| crystal | symmetry | case | theory | lowest phonon frequency (over a small supercell's wavevectors without the translations, negative if imaginary, at 10% tensile strain) [THz] | lowest phonon frequency (over a small supercell's wavevectors without the translations, negative if imaginary, at 12.5% tensile strain) [THz] |
|---|---|---|---|---|---|
| Al | Fm-3m | under uniaxial tension along [211], all other stress components relaxed | r²SCAN | 2.38 | 1.50 |